First-principles data

Within transition-state theory on r2SCAN+rVV10, Mo(C6H6)2 adsorbed on a full inhibitor layer of acetylacetone (enol) (bound by Hacac + NH2* → C5H7O2* + NH3; 3.4 per nm²) on a-Si$_{3}$N$_{4}$ slab terminated by NH$_{2}$ (4.3 nm⁻²) and NH (4.3 nm⁻²) (1.16 nm² cell, gas at 10 Pa) (remark: not checked against measurements; a structure isn't fully relaxed; one patch of a glass that a learned potential made; the slab has a lower form; with estimated vibrations) is found to have a log10 of the equilibrium fractional coverage by the intact molecule, ignoring reactions (250 °C) of -7.4. The reaction C4H7O2* → C4H7O* + O* at a full inhibitor layer of butanoic acid (bound by nPrCOOH → C4H7O2* + ½ H2; 5.6 per nm²) on bare TiN(100) (1.78 nm² cell) was studied in transition-state theory on rev-vdW-DF2//r2SCAN+rVV10 (remark: r2SCAN+rVV10 missed its lab check on layers' densities and losses; faster ways of decomposing weren't searched; the loss may only thin the layer; the product can fall back, so it assumes a further step that takes 1 s; the products may lie far above their lowest places; with estimated vibrations), where its log10 of the net rate per site in s⁻¹, ignoring competing reactions (150 °C) equals -25.3, its log10 of the net rate per site in s⁻¹, ignoring competing reactions (250 °C) equals -20.5, its log10 of the net rate per site in s⁻¹, ignoring competing reactions (350 °C) equals -17.2 and its log10 of the net rate per site in s⁻¹, ignoring competing reactions (450 °C) equals -14.9. The reaction O-[C3H9Si]* + Si(OH)(OtBu)3 → O-Si(OtBu)3* + [C3H9Si]OH (Si(OH)(OtBu)3 = tris(tert-butoxy)(hydroxy)silane) at a full inhibitor layer of (dimethylamino)trimethylsilane (bound by SiMe3(NMe2) + H* → SiC3H9* + C2H7N; 2.8 per nm²), less one molecule per cell, on amorphous SiO$_{2}$ with 4.1×10¹⁴ OH/cm² (1.45 nm² cell, gas at 10 Pa) was studied in transition-state theory on r2SCAN+rVV10 (remark: not checked against measurements; a higher saddle may lie on the way; one patch of a glass that a learned potential made; the slab has a lower form; with estimated vibrations), where its log10 of the net rate per site in s⁻¹, ignoring competing reactions (150 °C) equals -33.0, its log10 of the net rate per site in s⁻¹, ignoring competing reactions (250 °C) equals -27.4 and its log10 of the net rate per site in s⁻¹, ignoring competing reactions (350 °C) equals -23.6. (cyclopentadienyl)indium adsorbed on a full inhibitor layer of (dimethylamino)trimethylsilane (bound by SiMe3(NMe2) → SiC5H14N* + ½ H2; 2.0 per nm²), less one molecule per cell, on bare Mo(110) (1.54 nm² cell) was studied in transition-state theory on r2SCAN+rVV10 (remark: not checked against measurements; with estimated vibrations), where its Arrhenius activation energy of molecular desorption (250 °C) equals 2.47 eV, its log10 of the prefactor of molecular desorption in s⁻¹ (250 °C) equals 17.5, its log10 of the rate constant of molecular desorption in s⁻¹ (150 °C) equals -11.9, its log10 of the rate constant of molecular desorption in s⁻¹ (250 °C) equals -6.3 and its log10 of the rate constant of molecular desorption in s⁻¹ (350 °C) equals -2.5. Within transition-state theory on rev-vdW-DF2//r2SCAN+rVV10, the reaction GeCl4 → GeCl3* + Cl* (opening one of the surface's Si-Ge bonds) on Si$_{0.5}$Ge$_{0.5}$(100)-(2×1):Cl (1 Cl per dimer atom) (1.22 nm² cell, gas at 10 Pa) (remark: this method missed its lab check on sticking probabilities; a lower path may exist; one random arrangement of the alloy; the product can fall back, so it assumes a further step that takes 1 s) is found to have a log10 of the net rate per site in s⁻¹, ignoring competing reactions (150 °C) of -27.5, a log10 of the net rate per site in s⁻¹, ignoring competing reactions (250 °C) of -22.2, a log10 of the net rate per site in s⁻¹, ignoring competing reactions (350 °C) of -19.1 and a log10 of the net rate per site in s⁻¹, ignoring competing reactions (450 °C) of -18.1. Within transition-state theory on optB88-vdW//r2SCAN+rVV10, MoOCl4 adsorbed on Si(100)-(2×1) with Cl-Si-Si-Cl surface dimers (one Cl per dimer atom) (1.18 nm² cell) (remark: not checked against measurements) is found to have a log10 of the rate constant of molecular desorption in s⁻¹ (150 °C) of 11.0, a log10 of the rate constant of molecular desorption in s⁻¹ (250 °C) of 12.1 and a log10 of the rate constant of molecular desorption in s⁻¹ (350 °C) of 12.8. Within transition-state theory on r2SCAN+rVV10, the reaction [C4H9S]* + MoO2Cl2 → Cl* + [C4H9S]MoO2Cl at a full inhibitor layer of butanethiol (bound by BuSH → C4H9S* + ½ H2; 5.7 per nm²), less one molecule per cell, on O-precovered Ru(0001) (θ = 0.25 ML, hcp hollows, 2×2 structure) (1.76 nm² cell, gas at 10 Pa) (remark: not checked against measurements; from a constrained structure, not a true saddle; the reference layer relaxed to a lower form; the top may be a constrained point on the way into the layer; with estimated vibrations) is found to have a log10 of the net rate per site in s⁻¹, ignoring competing reactions (250 °C) of -4.8, a log10 of the net rate per site in s⁻¹, ignoring competing reactions (400 °C) of -2.5 and a log10 of the net rate per site in s⁻¹, ignoring competing reactions (550 °C) of -1.0. The reaction O-H* + Mo(NtBu)2(NMe2)2 → O-Mo(NtBu)(NHtBu)(NMe2)2* (Mo(NtBu)2(NMe2)2 = bis(tert-butylimido)bis(dimethylamido)molybdenum) on amorphous HfO$_{2}$ with 6.7×10¹⁴ OH/cm² (2.39 nm² cell, gas at 10 Pa) was studied in transition-state theory on HSE06-D3(BJ)//r2SCAN+rVV10 (remark: r2SCAN+rVV10 missed its lab check on sticking probabilities; one patch of a glass that a learned potential made; with estimated vibrations), where its log10 of the rate constant of the reaction from the adsorbed state in s⁻¹ (250 °C) equals 8.8. Bis(ethylcyclopentadienyl)ruthenium adsorbed on a full inhibitor layer of (dimethylamino)trimethylsilane (bound by SiMe3(NMe2) → SiC5H14N* + ½ H2; 2.0 per nm²) on clean (100) surface of copper (1.01 nm² cell, gas at 10 Pa) was studied in transition-state theory on rev-vdW-DF2//r2SCAN+rVV10 (remark: not checked against measurements; crowded by its periodic images; with estimated vibrations), where its log10 of the equilibrium fractional coverage by the intact molecule, ignoring reactions (250 °C) equals -8.2. H2O adsorbed on a full inhibitor layer of pyridine (bound by pyridine → C5H4N* + H*; 2.0 per nm²) on amorphous MoO3 with 4.1 OH per nm² (a model of molybdenum's native oxide) (1.46 nm² cell, gas at 10 Pa) was studied in transition-state theory on r2SCAN+rVV10 (remark: this method missed its lab check on layers' densities and losses; a structure isn't fully relaxed; its electronic state is in doubt; one patch of a glass that a learned potential made), where its log10 of the equilibrium fractional coverage by the intact molecule, ignoring reactions (250 °C) equals -7.5. The reaction Hf(MeCp)2Me2 → C14H19Hf* + H* (by C-H scission; Hf(MeCp)2Me2 = dimethylbis(methylcyclopentadienyl)hafnium) at a full inhibitor layer of acetic acid (bound by AcOH → C2H3O2* + ½ H2; 7.4 per nm²), less one molecule per cell, on clean (110) surface of tungsten (1.48 nm² cell) was studied in optB88-vdW//r2SCAN+rVV10 (remark: not checked against measurements), where its transition-state energy (relative to the separated reactants) equals 2.11 eV and its shift of the transition-state energy by the inhibitor (inhibited less uninhibited surface, each at its best site) equals 3.77 eV. The reaction O-H* + MoO2Cl2 → O-MoO2Cl* + HCl at a full inhibitor layer of butylphosphonic acid (bound by BuPO3H2 + OH* → PC4H10O3* + H2O; 1.4 per nm²), less one molecule per cell, on a-WO$_{3}$ surface (4.1 OH nm⁻²) representing the native oxide of tungsten (1.46 nm² cell, gas at 10 Pa) was studied in transition-state theory on r2SCAN+rVV10 (remark: not checked against measurements; a lower path may exist; from a constrained structure, not a true saddle; one patch of a glass that a learned potential made; the constraint may raise the top; with estimated vibrations), where its log10 of the net rate per site in s⁻¹, ignoring competing reactions (250 °C) equals -0.5, its log10 of the net rate per site in s⁻¹, ignoring competing reactions (400 °C) equals -0.6 and its log10 of the net rate per site in s⁻¹, ignoring competing reactions (550 °C) equals -0.6.